Relaxed structures from a DFT study of Se on Si's site at the perfect screw dislocation in Si (Fd-3m)

They can include metastable forms and reference structures, such as a clean host or a free molecule. Learned potentials proposed many of the starting structures, and made any amorphous part.

The defect in the dipole's cell (SeSi575), relaxed in r2SCAN:
576
Lattice="20.3435 -18.8596 1.9249 19.8426 18.8596 -1.9245 0 0 15.3992" pbc="T T T"
Si 28.885 9.822 -0.937
Si 13.283 8.964 -0.694
Si 26.653 9.076 -0.716
Si 13.278 6.609 -0.626
Si 15.504 9.766 -0.556
Si 24.411 13.011 -0.569
Si 17.763 5.874 -0.458
Si 24.436 5.927 -0.513
Si 19.972 9.038 -0.49
Si 22.194 9.845 -0.527
Si 15.506 12.122 -0.531
Si 22.189 12.203 -0.483
Si 17.723 12.929 -0.452
Si 19.98 6.682 -0.442
Si 17.79 3.52 -0.315
Si 17.704 15.284 -0.328
Si 19.914 16.102 -0.301
Si 19.855 18.454 -0.059
Si 15.735 0.363 -0.026
Si 39.069 0.38 -0.009
Si 13.57 -0.453 0.051
Si 5.597 0.445 0.079
Si 28.823 0.537 0.326
Si 34.691 3.5 0.283
Si 24.651 -3.501 0.397
Si 13.504 -2.812 0.362
Si 5.486 2.788 0.354
Si 26.875 -2.691 0.537
Se 32.471 2.506 0.463
Si 11.318 -3.701 0.648
Si 7.718 3.511 0.605
Si 11.305 -6.019 0.725
Si 7.71 5.885 0.701
Si 29.143 -6.668 0.834
Si 30.007 6.692 0.902
Si 30.008 9.046 0.944
Si 9.924 6.654 1.048
Si 9.924 9.018 0.967
Si 9.052 -6.68 1.053
Si 31.359 -5.9 1.173
Si 27.755 6.01 1.206
Si 12.16 9.762 1.186
Si 31.349 -3.523 1.263
Si 27.712 3.693 1.307
Si 14.409 5.843 1.346
Si 25.543 9.853 1.254
Si 25.544 12.217 1.307
Si 6.764 -2.662 1.38
Si 12.204 2.678 1.35
Si 16.632 6.641 1.441
Si 23.321 6.708 1.421
Si 16.626 8.997 1.386
Si 23.317 9.065 1.382
Si 18.846 9.803 1.433
Si 14.38 12.913 1.375
Si 4.545 -3.486 1.499
Si 33.583 -2.81 1.489
Si 14.424 3.485 1.494
Si 21.102 5.902 1.491
Si 18.84 12.159 1.469
Si 21.057 12.966 1.464
Si 10.286 -0.549 1.603
Si 18.913 2.733 1.643
Si 25.537 2.801 1.561
Si 21.122 3.546 1.627
Si 21.031 15.32 1.597
Si 33.48 -0.464 1.768
Si 23.342 -0.382 1.925
Si 2.2 0.416 1.899
Si 12.405 0.354 1.885
Si 18.99 0.383 1.909
Si 25.507 0.44 1.852
Si 35.702 0.352 1.875
Si 16.782 -0.433 1.957
Si 6.678 -0.337 2.025
Si 19.164 -16.128 2.163
Si 21.372 -15.307 2.192
Si 21.281 -3.541 2.21
Si 16.832 -2.785 2.188
Si 35.644 2.694 2.242
Si 21.347 -12.952 2.328
Si 19.087 -6.703 2.339
Si 21.306 -5.895 2.349
Si 14.619 -3.589 2.293
Si 23.492 -2.724 2.257
Si 4.361 3.577 2.28
Si 16.877 -12.229 2.373
Si 23.565 -12.147 2.405
Si 16.869 -9.865 2.427
Si 23.565 -9.789 2.438
Si 19.093 -9.061 2.38
Si 14.63 -5.944 2.424
Si 14.638 -13.016 2.464
Si 25.791 -6.626 2.513
Si 10.154 -2.771 2.515
Si 12.405 -9.087 2.633
Si 25.785 -8.981 2.576
Si 12.414 -6.739 2.638
Si 28.04 -3.489 2.581
Si 28.027 -5.859 2.699
Si 8.814 2.869 2.652
Si 30.932 3.674 2.734
Si 28.802 0.606 2.849
Si 31.095 5.969 2.813
Si 8.712 0.564 2.929
Si 28.884 9.843 2.929
Si 7.933 -5.862 3.045
Si 11.058 5.85 3.041
Si 32.507 -6.746 3.097
Si 7.946 -3.494 3.157
Si 30.247 -2.759 3.21
Si 28.795 2.916 3.203
Si 11.062 3.483 3.183
Si 13.283 6.634 3.229
Si 26.652 6.727 3.186
Si 13.277 8.997 3.16
Si 26.655 9.083 3.165
Si 24.431 5.935 3.348
Si 15.504 9.778 3.291
Si 22.191 9.837 3.32
Si 15.498 12.135 3.313
Si 24.41 13 3.27
Si 34.711 -3.589 3.417
Si 17.757 5.863 3.388
Si 19.976 6.674 3.404
Si 19.971 9.03 3.356
Si 22.189 12.194 3.362
Si 17.717 12.939 3.397
Si 36.924 -2.787 3.531
Si 3.397 -2.718 3.48
Si 15.564 2.696 3.477
Si 17.78 3.508 3.53
Si 24.432 3.581 3.486
Si 17.695 15.296 3.521
Si 22.229 2.767 3.58
Si 19.907 16.106 3.552
Si 26.77 -0.326 3.73
Si 3.244 -0.378 3.813
Si 36.875 -0.432 3.758
Si 15.607 0.355 3.832
Si 22.293 0.416 3.838
Si 32.483 0.391 3.799
Si 39.082 0.383 3.816
Si 19.833 18.456 3.813
Si 13.382 -0.46 3.933
Si 20.103 -0.404 3.863
Si 5.409 0.438 3.895
Si 22.496 -16.094 4.092
Si 18.025 -15.346 4.115
Si 17.952 -3.57 4.128
Si 20.163 -2.756 4.106
Si 30.381 -0.537 4.13
Si 24.638 -3.484 4.245
Si 13.49 -2.803 4.212
Si 5.474 2.796 4.204
Si 34.481 3.494 4.216
Si 18.002 -12.991 4.276
Si 24.686 -12.93 4.332
Si 20.224 -12.182 4.263
Si 20.218 -9.824 4.307
Si 22.441 -9.018 4.349
Si 15.753 -6.725 4.336
Si 22.438 -6.658 4.299
Si 17.972 -5.925 4.258
Si 15.751 -9.082 4.368
Si 24.661 -5.848 4.394
Si 26.857 -2.657 4.362
Si 32.244 2.716 4.363
Si 13.511 -12.236 4.456
Si 26.909 -12.148 4.504
Si 13.531 -9.883 4.51
Si 26.91 -9.793 4.516
Si 11.258 -3.524 4.463
Si 7.658 3.686 4.491
Si 11.263 -5.897 4.563
Si 7.669 6.005 4.566
Si 29.146 -6.682 4.688
Si 29.139 -9.041 4.762
Si 29.985 6.737 4.776
Si 9.928 9.026 4.817
Si 29.997 9.079 4.822
Si 9.046 -6.657 4.916
Si 9.921 6.668 4.893
Si 31.399 -6.016 5.007
Si 31.41 -3.694 5.074
Si 27.782 5.91 5.077
Si 12.158 9.777 5.061
Si 25.525 9.879 5.107
Si 6.775 -2.694 5.201
Si 12.215 2.648 5.228
Si 27.719 3.536 5.213
Si 14.409 5.83 5.192
Si 16.63 8.991 5.228
Si 23.309 9.069 5.236
Si 25.529 12.231 5.164
Si 14.383 12.913 5.23
Si 4.554 -3.503 5.335
Si 33.594 -2.799 5.341
Si 14.434 3.468 5.348
Si 21.094 5.906 5.342
Si 16.633 6.634 5.288
Si 23.31 6.712 5.275
Si 18.85 9.801 5.279
Si 18.846 12.159 5.31
Si 21.066 12.968 5.309
Si 8.694 0.533 5.449
Si 25.518 2.794 5.436
Si 21.045 15.325 5.438
Si 18.902 2.735 5.493
Si 21.109 3.551 5.48
Si 33.655 -0.434 5.632
Si 6.575 -0.37 5.728
Si 18.97 0.383 5.735
Si 25.679 0.448 5.676
Si 35.824 0.364 5.737
Si 16.78 -0.435 5.761
Si 23.458 -0.374 5.77
Si 2.197 0.414 5.795
Si 12.303 0.324 5.879
Si 19.158 -16.127 6.007
Si 21.371 -15.314 6.035
Si 16.826 -2.785 6.029
Si 14.615 -3.592 6.138
Si 21.288 -3.532 6.065
Si 23.503 -2.716 6.117
Si 35.656 2.703 6.067
Si 4.357 3.574 6.133
Si 21.351 -12.959 6.176
Si 16.877 -12.212 6.224
Si 19.096 -9.051 6.232
Si 19.091 -6.695 6.193
Si 21.311 -5.888 6.201
Si 14.655 -13.012 6.326
Si 23.57 -12.154 6.254
Si 16.874 -9.854 6.277
Si 23.564 -9.798 6.287
Si 14.63 -5.946 6.265
Si 25.791 -9.015 6.418
Si 12.407 -6.724 6.441
Si 25.786 -6.652 6.355
Si 28.009 -3.498 6.402
Si 8.824 2.755 6.357
Si 31.109 3.482 6.438
Si 12.399 -9.079 6.458
Si 28.01 -5.865 6.54
Si 10.164 -2.881 6.51
Si 30.361 -0.57 6.648
Si 31.126 5.854 6.586
Si 10.268 -0.575 6.783
Si 28.874 9.852 6.792
Si 7.915 -5.855 6.909
Si 30.258 -2.879 6.918
Si 11.041 5.845 6.883
Si 32.502 -6.728 6.992
Si 7.916 -3.492 7.039
Si 11.03 3.478 7.004
Si 26.639 6.742 6.996
Si 13.284 8.963 7.002
Si 26.645 9.089 6.994
Si 28.9 2.768 7.103
Si 13.278 6.608 7.072
Si 15.507 9.76 7.134
Si 15.511 12.113 7.15
Si 24.411 13.011 7.134
Si 17.763 5.874 7.243
Si 24.427 5.933 7.195
Si 19.973 9.038 7.21
Si 22.193 9.845 7.176
Si 22.189 12.203 7.218
Si 17.726 12.926 7.241
Si 34.71 -3.591 7.264
Si 3.419 -2.721 7.32
Si 15.581 2.705 7.338
Si 24.416 3.579 7.348
Si 19.981 6.681 7.26
Si 36.921 -2.786 7.39
Si 22.215 2.767 7.431
Si 17.791 3.52 7.39
Si 17.711 15.281 7.36
Si 19.92 16.1 7.392
Si 32.402 0.33 7.521
Si 22.285 0.414 7.646
Si 19.864 18.451 7.629
Si 3.378 -0.377 7.668
Si 20.08 -0.405 7.692
Si 26.663 -0.369 7.716
Si 36.874 -0.435 7.65
Si 15.737 0.363 7.675
Si 39.064 0.384 7.689
Si 13.572 -0.452 7.752
Si 5.601 0.442 7.775
Si 22.487 -16.092 7.949
Si 18.028 -15.339 7.963
Si 17.942 -3.566 7.975
Si 20.154 -2.755 7.953
Si 28.783 0.538 7.987
Si 5.489 2.786 8.049
Si 18.01 -12.986 8.119
Si 20.228 -12.18 8.108
Si 22.437 -6.664 8.148
Si 17.964 -5.922 8.108
Si 24.644 -3.505 8.096
Si 13.505 -2.81 8.063
Si 34.515 3.47 8.06
Si 24.688 -12.93 8.19
Si 20.221 -9.824 8.154
Si 15.748 -9.082 8.218
Si 22.442 -9.02 8.196
Si 15.745 -6.725 8.187
Si 24.659 -5.863 8.24
Si 26.864 -2.695 8.236
Si 32.297 2.646 8.214
Si 13.515 -12.229 8.293
Si 7.719 3.51 8.302
Si 26.903 -12.129 8.401
Si 13.519 -9.865 8.356
Si 26.907 -9.779 8.393
Si 11.304 -6.015 8.429
Si 11.319 -3.697 8.35
Si 7.709 5.884 8.399
Si 29.143 -6.672 8.532
Si 29.143 -9.035 8.613
Si 30.015 6.665 8.585
Si 30.02 9.028 8.646
Si 9.924 6.651 8.747
Si 9.924 9.015 8.666
Si 9.047 -6.658 8.773
Si 31.359 -5.905 8.871
Si 27.761 6.007 8.899
Si 12.16 9.756 8.884
Si 31.355 -3.532 8.958
Si 27.755 3.688 8.985
Si 14.408 5.844 9.045
Si 25.541 9.856 8.965
Si 25.542 12.22 9.014
Si 6.765 -2.664 9.083
Si 12.203 2.678 9.05
Si 16.631 6.642 9.14
Si 23.321 6.71 9.13
Si 16.625 8.998 9.083
Si 23.314 9.068 9.089
Si 18.845 9.803 9.132
Si 14.392 12.878 9.061
Si 4.545 -3.485 9.2
Si 33.592 -2.817 9.193
Si 14.422 3.486 9.195
Si 21.102 5.903 9.196
Si 18.839 12.159 9.166
Si 21.056 12.967 9.163
Si 10.286 -0.547 9.305
Si 25.567 2.797 9.257
Si 21.12 3.547 9.344
Si 21.031 15.32 9.295
Si 18.911 2.734 9.353
Si 33.485 -0.474 9.456
Si 23.337 -0.381 9.627
Si 2.207 0.416 9.592
Si 12.406 0.355 9.585
Si 18.99 0.384 9.612
Si 25.502 0.436 9.554
Si 35.706 0.353 9.578
Si 16.783 -0.433 9.659
Si 6.678 -0.338 9.725
Si 19.155 -16.123 9.855
Si 21.367 -15.306 9.886
Si 21.279 -3.54 9.911
Si 16.832 -2.786 9.889
Si 35.664 2.699 9.923
Si 21.346 -12.951 10.026
Si 19.088 -6.701 10.039
Si 21.306 -5.895 10.049
Si 14.62 -3.59 9.993
Si 23.49 -2.724 9.957
Si 4.366 3.576 9.974
Si 16.878 -12.222 10.069
Si 23.565 -12.148 10.103
Si 16.873 -9.863 10.124
Si 23.564 -9.79 10.137
Si 19.095 -9.058 10.08
Si 14.631 -5.945 10.124
Si 14.655 -13.027 10.162
Si 25.789 -6.629 10.211
Si 10.153 -2.769 10.218
Si 12.41 -9.091 10.332
Si 25.784 -8.984 10.274
Si 12.415 -6.742 10.338
Si 28.038 -3.497 10.276
Si 31.163 3.469 10.292
Si 28.027 -5.865 10.396
Si 8.812 2.87 10.352
Si 31.156 5.836 10.436
Si 28.805 0.565 10.508
Si 8.711 0.564 10.63
Si 28.898 9.815 10.632
Si 11.057 5.85 10.741
Si 32.509 -6.754 10.793
Si 7.931 -5.855 10.761
Si 28.915 2.867 10.825
Si 7.945 -3.488 10.868
Si 30.25 -2.78 10.905
Si 11.059 3.483 10.882
Si 13.282 6.634 10.929
Si 26.668 6.714 10.889
Si 13.276 8.996 10.861
Si 26.663 9.072 10.866
Si 15.505 9.773 10.992
Si 22.187 9.84 11.024
Si 15.501 12.127 11.014
Si 24.406 13.003 10.974
Si 34.74 -3.639 11.086
Si 17.754 5.867 11.09
Si 24.444 5.93 11.051
Si 19.973 6.677 11.106
Si 19.967 9.033 11.058
Si 22.185 12.197 11.065
Si 17.718 12.934 11.098
Si 36.939 -2.801 11.222
Si 3.396 -2.718 11.18
Si 15.559 2.696 11.178
Si 17.773 3.511 11.234
Si 24.475 3.576 11.191
Si 17.699 15.29 11.221
Si 22.258 2.767 11.284
Si 19.909 16.104 11.252
Si 36.906 -0.446 11.435
Si 26.774 -0.338 11.422
Si 3.244 -0.377 11.512
Si 32.519 0.322 11.504
Si 15.605 0.354 11.533
Si 22.298 0.416 11.544
Si 39.105 0.377 11.506
Si 19.839 18.454 11.512
Si 13.38 -0.461 11.633
Si 20.107 -0.403 11.566
Si 5.408 0.438 11.595
Si 22.502 -16.093 11.781
Si 18.037 -15.347 11.816
Si 17.953 -3.57 11.829
Si 20.165 -2.755 11.807
Si 30.389 -0.558 11.808
Si 24.638 -3.487 11.943
Si 13.49 -2.805 11.912
Si 5.472 2.797 11.903
Si 34.535 3.483 11.907
Si 18.007 -12.991 11.97
Si 24.687 -12.93 12.03
Si 20.227 -12.18 11.962
Si 20.22 -9.823 12.006
Si 22.443 -9.017 12.048
Si 15.755 -6.728 12.035
Si 22.439 -6.658 11.998
Si 17.973 -5.925 11.958
Si 13.537 -12.245 12.138
Si 15.756 -9.085 12.066
Si 24.662 -5.849 12.093
Si 26.859 -2.666 12.057
Si 32.336 2.633 12.102
Si 26.909 -12.15 12.203
Si 13.537 -9.89 12.208
Si 26.909 -9.795 12.216
Si 11.258 -3.527 12.162
Si 7.657 3.686 12.191
Si 11.265 -5.902 12.262
Si 7.668 6.005 12.266
Si 29.146 -6.688 12.386
Si 30.038 6.618 12.448
Si 29.138 -9.046 12.461
Si 9.928 9.025 12.519
Si 30.027 8.995 12.501
Si 9.053 -6.675 12.62
Si 9.921 6.667 12.593
Si 31.399 -6.03 12.705
Si 31.415 -3.712 12.768
Si 27.812 5.88 12.77
Si 12.157 9.775 12.763
Si 25.529 9.874 12.804
Si 6.77 -2.688 12.904
Si 12.211 2.648 12.928
Si 27.852 3.506 12.895
Si 14.407 5.831 12.893
Si 16.626 8.996 12.934
Si 23.311 9.067 12.934
Si 25.53 12.228 12.862
Si 14.387 12.898 12.937
Si 4.55 -3.5 13.038
Si 33.632 -2.899 13.01
Si 14.43 3.468 13.049
Si 21.096 5.906 13.04
Si 16.63 6.637 12.991
Si 23.314 6.71 12.973
Si 18.847 9.803 12.982
Si 18.843 12.16 13.015
Si 21.062 12.971 13.012
Si 25.606 2.786 13.124
Si 21.041 15.327 13.142
Si 33.748 -0.569 13.249
Si 8.691 0.533 13.151
Si 18.905 2.734 13.189
Si 21.115 3.551 13.174
Si 6.571 -0.366 13.432
Si 35.871 0.333 13.415
Si 18.969 0.383 13.435
Si 25.705 0.441 13.378
Si 16.779 -0.436 13.461
Si 23.475 -0.372 13.472
Si 2.2 0.414 13.496
Si 12.301 0.323 13.578
Si 19.191 -16.132 13.689
Si 21.394 -15.313 13.728
Si 16.825 -2.787 13.729
Si 35.739 2.681 13.714
Si 14.615 -3.596 13.838
Si 21.293 -3.53 13.765
Si 23.51 -2.715 13.816
Si 4.359 3.575 13.834
Si 21.354 -12.957 13.874
Si 16.884 -12.214 13.921
Si 19.099 -9.051 13.932
Si 19.093 -6.695 13.893
Si 21.314 -5.886 13.901
Si 14.664 -13.021 14.021
Si 23.573 -12.153 13.954
Si 16.877 -9.856 13.977
Si 23.566 -9.796 13.987
Si 14.63 -5.951 13.964
Si 25.793 -9.013 14.118
Si 12.406 -6.733 14.139
Si 25.788 -6.65 14.055
Si 28.015 -3.496 14.099
Si 8.821 2.756 14.059
Si 31.141 3.447 14.146
Si 12.405 -9.091 14.153
Si 28.014 -5.865 14.239
Si 10.163 -2.882 14.208
Si 30.364 -0.564 14.324
Si 31.162 5.83 14.343
Si 10.267 -0.577 14.482
Si 7.916 -5.859 14.603
Si 30.27 -2.878 14.61
Si 11.04 5.846 14.584
Si 32.503 -6.73 14.695
Si 7.915 -3.494 14.736
Si 11.028 3.478 14.705
Si 26.653 6.726 14.687
Si 28.942 2.769 14.883
Si 34.718 -3.612 14.974
Si 3.415 -2.719 15.022
Si 15.579 2.704 15.035
Si 24.442 3.572 15.022
Si 36.924 -2.795 15.092
Si 32.516 0.131 15.089
Si 22.233 2.765 15.114
Si 22.291 0.413 15.343
Si 3.374 -0.375 15.372
Si 20.084 -0.405 15.389
Si 26.694 -0.362 15.423
Si 36.883 -0.446 15.354
Si 18.086 -15.34 15.648
Si 22.491 -16.092 15.65
Si 17.944 -3.566 15.675
Si 20.156 -2.755 15.652
Si 18.014 -12.988 15.818
Si 20.232 -12.179 15.808
Si 22.439 -6.661 15.848
Si 17.965 -5.922 15.807
Si 24.689 -12.929 15.891
Si 20.223 -9.823 15.854
Si 15.751 -9.083 15.918
Si 22.444 -9.018 15.896
Si 15.746 -6.725 15.887
Si 24.663 -5.86 15.94
Si 13.527 -12.223 15.985
Si 26.904 -12.128 16.102
Si 13.52 -9.859 16.059
Si 26.907 -9.777 16.094
Si 29.143 -9.033 16.314
